Computed values

4H-CSi, nitrogen interstitial, 4H stacking, Q = 0 e, electron spin 1/2, symmetry ≈ Cs; PBEsol on HSE06 geometries; total carbon spin population 0.78 electrons; total nitrogen spin population 0.08 electrons; total silicon spin population 0.15 electrons